[harmonic transition-state theory on r²SCAN+rVV10//rev-vdW-DF2] SiH₃CH₃* ⟶ CH₃* + SiH₃* on Co/Si-terminated CoSi(100) with an acetylacetonate areal density of 2.6 per nm², 1.56 nm² cell, acac: acetylacetonate (remark: the same calculation in rev-vdW-DF2 missed its lab check on clean surfaces' barriers; no saddle, and the path may rise further; the slab's lower magnetic state isn't used): log10 of the forward rate constant in s⁻¹ at 200 °C = 0.5, log10 of the forward rate constant in s⁻¹ at 300 °C = 2.2, log10 of the forward rate constant in s⁻¹ at 400 °C = 3.3, log₁₀(k_−1/s⁻¹), reverse step, per site with θ = 1 for each reacting adsorbate, T = 300 °C = 9.3, log10 of the unblocked reaction probability per gas-surface encounter at 300 °C (no blocking by the layer) = -10.1
[harmonic transition-state theory on rev-vdW-DF2] the reaction N2H4* → NH2NH* + H* on Mo(321) precovered with 12.6 NH per nm², 1.11 nm² cell (remark: this method missed its lab check on clean surfaces' barriers): log10 of the forward rate constant in s⁻¹ at 200 °C = 7.0, log10 of the forward rate constant in s⁻¹ at 300 °C = 8.1, log10 of the forward rate constant in s⁻¹ at 400 °C = 8.8, log₁₀(k_−1/s⁻¹), reverse step, per site with θ = 1 for each reacting adsorbate, T = 300 °C = -2.5
[harmonic transition-state theory on RPBE//rev-vdW-DF2] elementary step SiFI₂* → SiI₂* + F* at the Si/Ti-terminated (0001) surface of Ti₅Si₃ (remark: the program warned about an electronic state; the saddle has no imaginary mode on a rigid slab; the barrier may be too low, as DFT didn't follow the whole path): log10 of the forward rate constant in s⁻¹ at 200 °C = 5.7, log10 of the forward rate constant in s⁻¹ at 300 °C = 6.9, log10 of the forward rate constant in s⁻¹ at 400 °C = 7.8, log₁₀(k_−1/s⁻¹), reverse step, per site with θ = 1 for each reacting adsorbate, T = 300 °C = -2.1
[harmonic transition-state theory on optB88-vdW//rev-vdW-DF2] decomposition of adsorbed Ti(CH₃CH(CH₃)OH)(NH₂) to adsorbed Ti(NH₂) and CH₃CH(CH₃)OH species on the N/Ti-terminated (100) surface of TiN (remark: the same calculation in rev-vdW-DF2 missed its lab check on barriers; only an estimate, as no saddle converged): log10 of the forward rate constant in s⁻¹ at 200 °C = 7.5, log10 of the forward rate constant in s⁻¹ at 300 °C = 8.4, log10 of the forward rate constant in s⁻¹ at 400 °C = 9.0
[harmonic transition-state theory on r²SCAN+rVV10//rev-vdW-DF2] the reaction Ru(hfac)2(CO)2* → Ru(hfac)2(CO)* + CO* on Ru(0001) precovered with 5.0 H per nm², 1.59 nm² cell, hfac: hexafluoroacetylacetonate (remark: the same calculation in rev-vdW-DF2 missed its lab check on clean surfaces' barriers; the search may have missed a lower arrangement of the layer; may be too fast, as any rise to the separated fragments isn't counted): log10 of the forward rate constant in s⁻¹ at 200 °C = 9.0, log10 of the forward rate constant in s⁻¹ at 300 °C = 9.8, log10 of the forward rate constant in s⁻¹ at 400 °C = 10.4
[harmonic transition-state theory on optB88-vdW//rev-vdW-DF2] the reaction Al(N(CH3)2)(iPr-amd)* → Al(N(CH3)2)* + iPr-amd* on Al-terminated NiAl(100), iPr-amd: N,N'-diisopropylacetamidinate (remark: the same calculation in rev-vdW-DF2 missed its lab check on barriers): log10 of the forward rate constant in s⁻¹ at 200 °C = 7.4, log10 of the forward rate constant in s⁻¹ at 300 °C = 8.5, log10 of the forward rate constant in s⁻¹ at 400 °C = 9.2, log₁₀(k_−1/s⁻¹), reverse step, per site with θ = 1 for each reacting adsorbate, T = 300 °C = 4.2
[harmonic transition-state theory on r²SCAN+rVV10//rev-vdW-DF2] CH₃CH₂CH₂C* → CH₃CH₂CHC* + H* on the Al-terminated Ni₂Al₃(101̄1) surface (remark: the same calculation in rev-vdW-DF2 missed its lab check on barriers): log10 of the forward rate constant in s⁻¹ at 200 °C = 2.1, log10 of the forward rate constant in s⁻¹ at 300 °C = 4.0, log10 of the forward rate constant in s⁻¹ at 400 °C = 5.4, log₁₀(k_−1/s⁻¹), reverse step, per site with θ = 1 for each reacting adsorbate, T = 300 °C = 5.8
[harmonic transition-state theory on rev-vdW-DF2] Langmuir–Hinshelwood step Zr(CH₃)₂* + H* → Zr(CH₃)* + CH₄* on Si-terminated ZrSi₂(021) (axes c < a < b) (remark: this method missed its lab check on barriers; the saddle is only one stage's, and another may be higher; DFT didn't follow the whole path): log10 of the forward reaction rate per site in s⁻¹ at unit coverages and 200 °C = 1.7, log10 of the forward reaction rate per site in s⁻¹ at unit coverages and 300 °C = 3.8, log10 of the forward reaction rate per site in s⁻¹ at unit coverages and 400 °C = 5.2, log₁₀(k_−1/s⁻¹), reverse step, per site with θ = 1 for each reacting adsorbate, T = 300 °C = 2.3